Simulation summary

Within DFT-PBEsol, wurtzite ZnO containing 33.3 at.% magnesium relative to total cations ((0001) film, equibiaxial strain +1%, one SQS realization (Zn32Mg16O48), lowest unconstrained path found for polarization switching in 48 f.u.) (remark: not checked against measurements) is found to have a ΔEsw (switching barrier) of 50.5 meV per formula unit.

the Al-terminated Al3Ta(110) surface with one Al atom at 5.3 Å depth replaced by Ag was studied in rev-vdW-DF2, where its height of Ag relative to the top atomic plane of the clean surface equals -5.35 Å, its distance of Ag from the ideal lattice position equals 0.01 Å, its Ag–Al NN distance equals 2.68 Å, its Ag–Ta NN distance equals 2.92 Å, its net charge on silver (Bader partitioning) equals -1.33 e and its maximum host-atom displacement equals 0.07 Å.

The removal of one surface atom as SiH4(g) on H-passivated Si(111) slab, one H per top Si atom, with 6.9 H per square nanometre adsorbed on it (1.15 nm² surface cell) was studied in HSE06//r2SCAN+rVV10 (remark: not checked against measurements; a rebuilt layer, which a real surface needn't reach; an upper bound), where its removal energy of the most easily removed site found, with surface species providing any ligands equals 1.00 eV.

C solutes at the symmetric Σ11 (113)[1-10] tilt boundary in fcc Ir (interstitial, 2.72 solute atoms/nm²) was studied in r2SCAN + Landauer transport (remark: this method missed its lab check on pure metals' clean boundaries), where its additional specific resistance due to the solute equals 0.062 fΩ m², its specific resistance equals 0.348 fΩ m², its average reflection probability R equals 41.5 % and its ballistic Landauer conductance per unit area equals 1.192 ×10¹⁵ S/m².

Within HISS, an N dangling bond bonded to three Ga in the Al2O3/GaN(0001) interfacial region (1.1 Å into the GaN from interface 2, the N face, (000-1), of GaN against Al2O3, total charge 0, reaction: N• + H2 → N-H + H) (remark: one path at one site in one model; the start was held apart, and is no minimum; the released atom ends up bonded, not free; not checked against measurements) is found to have a total-energy change from initial to final state of -0.74 eV.

Within HSE06+rVV10 on r2SCAN+rVV10 geometries, a single W atom on free-standing graphene with a mono-H-terminated divacancy (4 rim atoms, one H each) (remark: the same calculation in r2SCAN+rVV10 missed its lab check) is found to have a relative energy of the permeation transition state (reference: isolated atom) of 0.18 eV and a ΔETS for passing through the sheet (ref. adatom on pristine sheet) of 0.73 eV.

Within HSE06 ΔSCF on r2SCAN geometries, the S_O defect in alpha-quartz silica (space group P3221) (charge 0, atom: Si with 3 O at 1.61 to 1.62 Å and 1 S at 2.08 Å, 2.1 Å from the defect) (remark: such values missed their lab check; the frozen core may make Si's shifts 10 to 20% too large) is found to have a Si 2p core-level shift relative to the perfect crystal of -0.32 eV.

non-crystalline In–Ga–Zn oxide with [In]:[Ga]:[Zn] = 4:2:3 (in the absence of defects) was studied in LAK on r2SCAN geometries (remark: such values missed their lab check, which had only other elements; a learned potential made the glass), where its site-averaged absolute QCC (C_Q) of In-115, mean across 6 quenched structures equals 196 MHz, its mean absolute ¹¹⁵In quadrupolar coupling constant C_Q (minimum of 6 quenched samples) equals 180 MHz, its largest site-averaged ¹¹⁵In C_Q magnitude among 6 quenched models equals 207 MHz and its scatter (1σ) of the mean size of the quadrupole coupling C_Q of ¹¹⁵In (over 6 quenched samples) equals 9 MHz.